Q: What does HSE06 on r2SCAN+rVV10 geometries give for layered hexagonal AlN co-doped with 8.33 cat% Ca and 8.33 cat% Zr, held flat (zero stress, one Al40Ca4Zr4N48 special quasirandom structure (SQS)) (remark: this method missed its lab check)?
A: The computed E_gap (counting any defect levels) is 2.9 eV.

Task: estimate the DD-PBE0 on HSE06 geometries result for Co_Zn in OZn (charge +1, spin 2, about Cs symmetry, nucleus: O with 1 Co at 1.89 Å and 3 Zn at 2.02 to 2.03 Å, 1.89 Å from the atom with the most spin, mean of 3 alike) (remark: the sign means little, as η is near 1).
Answer: C_Q(¹⁷O) 1.21 MHz

Q: What does DFT-HSE06 give for a nearest-neighbor Ti_Ge–V_Ge pair in rutile GeO2 (P42/mnm, no. 136) (at the lowest point of the migration energy curve) (remark: a rival form or path lies close; not checked against measurements)?
A: The lowest eigenvalue of the elastic dipole tensor in charge state -4, with the Fermi level at the VBM (positive for lattice expansion) is 13.5 eV, the intermediate principal value of the force dipole tensor (elastic dipole, positive for dilation of the crystal) in the -4 charge state, E_F at the valence band top is 21.7 eV and the largest principal value of the elastic dipole tensor in charge state -4 with the Fermi level at the VBM (positive for lattice expansion) is 26.3 eV.

Task: estimate the DFT-r2SCAN result for an In atom (neighbours O at 2.07, 2.12, 2.14, 2.16 and 2.26 Å; nearest metal Zn at 2.99 Å; 2.5 Å from the defect) at an O vacancy holding two H (charge +1; as two H on metals; the missing O was bonded to 2 In and 2 Zn; nearest metals Zn at 2.0 Å, In at 2.0 Å, Zn at 2.2 Å, In at 2.9 Å and Ga at 3.0 Å) in a-In–Ga–Zn–O with cation ratio In:Ga:Zn = 1:1:4 (remark: a learned potential made the glass; the structure isn't a minimum in HSE06; this form is never the stable one in HSE06).
Answer: s-orbital spin population in the atom's PAW sphere -0.003 electrons, p spin population ρ_p inside the atom's PAW sphere -0.003 electrons and spin-up minus spin-down d occupation in the atom's PAW sphere 0.001 electrons

Task: estimate the DFT (LDA) result for 4 ML WSe2 with layer sequence (AbA)(BcB)(CaC)(BcB) (site letters run upward through the stack, cations lowercase and anions uppercase) (remark: not checked against measurements).
Answer: valence band maximum with respect to the top-surface vacuum level -5.053 eV and E_CBM − E_vac (top side) -4.041 eV

Q: What does rev-vdW-DF2 give for Cr(CO)6 adsorbed on bare NiSi(010), in the setting Pnma, whose b is the shortest axis (coverage 0.89 per nm², intact) (remark: the thin slab distorts; the surface is metastable, as it has a lower form; at best metastable, as a reacted form is lower in r2SCAN+rVV10)?
A: The shortest O-Si bond length between adsorbate and surface is 1.69 Å.

Task: estimate the ωB97M-V/SMD//B3LYP-D4 with no outer waters and a literature proton hydration energy result for the reaction [AlCl2(H2O)4]⁺(aq) ⇌ [AlCl2(OH)(H2O)3](aq) + H⁺(aq) (remark: this method missed its lab check; the method's mean absolute error on like measurements is 4.1 log units; a structure keeps a stray imaginary mode).
Answer: pK_a at 25 °C 0.8 and standard-state reaction Gibbs free energy (25 °C) 4.8 kJ/mol

Q: What does HSE06 ΔSCF give for an Al atom (bonded to 5 O at 1.76 to 1.97 Å; 1.9 Å from the defect's centre; 2.1 Å into the amorphous Al2O3 from the interface) at an O vacancy (charge 0; 0.2 Å into the amorphous Al2O3 from the interface) in a stack of Al2O3 on Si(001) (remark: atoms' shifts narrowly missed their lab check; one small model of the interface; includes a wider rearrangement of the stack; the frozen core made Al's shifts 12% off in test molecules)?
A: The Al 2p chemical shift from the average binding energy in the bulk-like region of the amorphous Al2O3 in the absence of the defect is -0.27 eV.

Q: What does r2SCAN+rVV10 on rescaled rev-vdW-DF2 geometries give for a substitutional Pd atom in the top layer of Ru(0001) (remark: the same calculation in rev-vdW-DF2 missed its lab check on pure metals)?
A: The substitutional energy of Pd at the Ru site (μ_Pd and μ_Ru from the pure solids) is -0.25 eV and the solute segregation energy (zero at the corresponding site 4.2 Å deep, negative where this site is more stable) is -0.73 eV.

Task: estimate the optB88-vdW//rev-vdW-DF2 result for the dissociation of adsorbed Pt(CH2CHCH2) into adsorbed Pt(CH2CHCH) and H on Pt(111) (remark: the same calculation in rev-vdW-DF2 missed its lab check; the barrier may be too low, as DFT didn't follow the whole path).
Answer: activation energy (E_a) relative to the adsorbed reactant state 0.78 eV

Task: estimate the r2SCAN with half a core hole result for an O atom (neighbours In at 2.04 Å (which has 5 O), In at 2.08 Å (5 O), In at 2.15 Å (6 O)) in a-In–Ga–Zn–O with cation ratio In:Ga:Zn = 4:2:3 (defect-free cell from quench 3, reconstructed into a lower-energy geometry, 1 eV spectral smearing, energy scale anchored to the experimental peak of ZnO) (remark: such values missed their lab check; a learned potential made the glass).
Answer: O K-edge onset energy (σ = 0.25 Mb) 531.14 eV, absorption-weighted mean photon energy ⟨E⟩ at the O K edge from 528 to 548 eV 538.19 eV, O K-edge XANES peak energy (peak 1 of 2) 533.4 eV and O K-edge XAS peak position (peak 2 of 2) 539.0 eV

Task: estimate the HISS result for near-interface regular oxygen atom, a-SiO2 on a-InGaZnO4, model no. 2 (3.4 Å into the amorphous InGaZnO4 from interface 2, total charge +1, reaction: O-H → H on another O, sought towards the channel's middle) (remark: one path at one site in one model; an end point may not be fully relaxed; not checked against measurements).
Answer: E_TS − E_IS 0.55 eV

Q: What does DFT-HSE06 give for a nearest-neighbor V_Si–Li_i pair in low quartz (O2Si) (charge -2, spin 1/2, about C1 symmetry, nucleus: O with 1 Si at 1.59 Å and 1 Li at 1.86 Å, 2.32 Å from the atom with the most spin) (remark: HSE06, which gave the structure, may spread the hole too far)?
A: The isotropic hyperfine parameter a for ¹⁷O is -91.6 MHz, the oxygen-17 anisotropic hyperfine constant b, defined by A∥ = a + 2b is -53.4 MHz, the C_Q(¹⁷O) is -5.99 MHz, the EFG asymmetry parameter η is 0.72, the Voronoi atomic spin population ρ is 0.337 electrons and the s-orbital spin population in the atom's PAW sphere is 0.013 electrons.

Task: estimate the scalar-relativistic LDA result for a neutral S atom interacting with a neutral I atom in vacuum (b = 0 trajectory on the lowest electronic state found, as a function of relative translational energy) (remark: not checked against measurements).
Answer: minimum approach distance at an energy of 1 eV 1.798 Å, minimum approach distance at an energy of 3 eV 1.732 Å, minimum approach distance at an energy of 10 eV 1.590 Å, minimum approach distance at an energy of 30 eV 1.389 Å, minimum approach distance at an energy of 100 eV 1.105 Å and minimum approach distance at an energy of 300 eV 0.829 Å

Q: What does r2SCAN on HSE06 geometries give for Co_Ga in monoclinic Ga2O3 (charge +1, spin 1/2, on the Ga site with 6 O at a mean 2.00 Å, about Cs symmetry, nucleus: O with 1 Co at 1.84 Å and 2 Ga at 1.88 Å, 1.84 Å from the atom with the most spin) (remark: in a test radical the isotropic part was over 25% off the all-electron value)?
A: The isotropic hyperfine parameter a for ¹⁷O is -16.8 MHz and the oxygen-17 anisotropic hyperfine constant b, defined by A∥ = a + 2b is -21.2 MHz.

Task: estimate the transition-state theory on r2SCAN+rVV10 result for the reaction Ru(tmm)(CO)3 → Ru(tmm)(CO)2* + CO (Ru(tmm)(CO)3 = tricarbonyl(trimethylenemethane)ruthenium) at a full inhibitor layer of butanethiol (bound by BuSH + OH* → C4H9S* + H2O; 3.0 per nm²) on hydroxylated monoclinic ZrO2(-111), with 4.5 bridging OH per nm² (1.33 nm² cell, gas at 10 Pa) (remark: not checked against measurements; an unconfirmed saddle; with estimated vibrations).
Answer: log10(ν / s⁻¹) of the reaction out of the adsorbed state at 250 °C 12.9 and log k (base 10, k in s⁻¹) for the surface reaction from the adsorbed state at 250 °C -5.3

Task: estimate the DD-r2SCAN result for Zr_i in Si (net magnetization 2 μB (q = +2), 3 μB (q = +1)) (remark: the spin is unsure; such values missed their lab check).
Answer: emission linewidth at 0 K for electron capture by the +2 charge state 0.10 eV and FWHM at 0 K of the luminescence from hole capture by a centre of charge +1 0.11 eV

Q: What does B2GP-PLYP-D3(BJ)//ωB97X-D3(BJ) give for the electron-impact fragmentation of MoHF4 gas into the cation MoHF3⁺ and the atomic anion F⁻ (remark: not checked against measurements)?
A: The thermochemical threshold at 0 K is 9.97 eV.

Task: estimate the r2SCAN+rVV10 result for the reaction Hf-N + NH3 → Hf-NH2 + H-N of one molecule with one Hf-N bond in Hf2Si2O5N2 in non-crystalline form (at one 2 Å bond picked as typical, with the attacked Hf bonded to 5 O and 1 N, and the leaving N to 2 Si and 1 Hf at angles of 100° and 139° to the bond, in the product) (remark: a learned potential made the glass; other bonds change too; the attacked bond doesn't fully break).
Answer: separation between the Hf under attack and the departing N 2.21 Å, distance between the attacked Hf and the N of the molecule 2.15 Å, N–H distance (N from the molecule, H the transferred atom) 3.64 Å and r(leaving N···transferred H) 1.04 Å

Q: What does transition-state theory on HSE06-D3(BJ)//r2SCAN+rVV10 give for the ligand transfer F* + NbCl5 → Cl* + NbFCl4, which hands Cl to a top Hf atom (originally bonded to 5 F and 1 O) on amorphous HfO2 with 6.7 F per nm² (1.19 nm² cell) (remark: r2SCAN+rVV10 missed its lab check on barriers; a higher saddle may lie on the way; a lower path may exist; one patch of a glass that a learned potential made; the barrier may be largely the molecule's release from another site; the products lie above the transition state; the surface is metastable, as it has a lower form)?
A: The log10 of the first-order rate constant in s⁻¹ for reaction of the adsorbed reactant at 150 °C is 0.5, the log10 of the first-order rate constant in s⁻¹ for reaction of the adsorbed reactant at 250 °C is 2.9 and the log10 of the first-order rate constant in s⁻¹ for reaction of the adsorbed reactant at 350 °C is 4.5.

Q: What does HSE06 on r2SCAN+rVV10 geometries give for polar orthorhombic (Pca21) ZrO2 with Sr on 3.12% of the cation sites and compensating vacancies on 1.56% of the O sites ((001) film at +2% biaxial strain, one quasi-random Zr31SrO63 cell, uniform polarization reversal with the polar and spacer layers swapping roles) (remark: not checked against measurements; the path passes a structure below both polar states; may be too low, as this method's own top may lie elsewhere)?
A: The ferroelectric switching energy barrier is 9.9 meV per formula unit.

Q: What does DFT-r2SCAN give for an Ga atom dissolved interstitially in amorphous Ti42C17N41 (initial guess: largest voids, structure relaxed, mean across sites) (remark: a learned potential made the glass)?
A: The Bader effective charge of Ga at the easiest hop's saddle, positive for electron loss is 0.82 e, the volume enclosed by the zero-flux surfaces around Ga at the lowest-barrier hop's saddle point is 14.5 Å^3, the magnetic moment on Ga at the transition state for the lowest-energy-barrier hop is 0.0 Bohr magnetons and the closest-atom distance from Ga at the transition state of the lowest-barrier diffusion hop is 1.97 Å.

Task: estimate the ωB97M-V//ωB97X-D3(BJ) result for gaseous WF6(SMe2) (name: (dimethyl sulfide)hexafluorotungsten).
Answer: proportion of W 5d character in the extra electron's orbital at the fragmented anion geometry 66 %, proportion of F 2p character in the extra electron's orbital at the fragmented anion geometry 28 %, fraction of the fragmented anion's excess-electron orbital lying outside the occupied free-atom shells 7 % and root-mean-square radius of the orbital occupied by the excess electron in the dissociated anion 1.3 Å

Q: What does r2SCAN+rVV10 give for Si(nPr)Cl3 adsorbed on TiN(111), with a full layer of NH in the places of the next N (molecularly adsorbed at 1.08 per nm²) (remark: an idealized termination)?
A: The slab deformation energy is 0.03 eV, the adsorbate distortion energy is 0.01 eV, the interaction energy between the distorted adsorbate and distorted surface is -0.66 eV and the E_ads,nl (nonlocal dispersion part of the adsorption energy) is -0.48 eV.